First-principles data

1. ZnAlPS [R3m], with the lattice vectors of ZnGaPS: PBEsol (remark: without LO-TO splitting) highest phonon wavenumber at q = 0 (without LO–TO splitting) 456 cm^-1
2. Re2Se3Te [P3m1]: PBE (remark: doubtful: it includes the strain energy of another functional's geometry) formation energy from the elements 0.07 eV atom⁻¹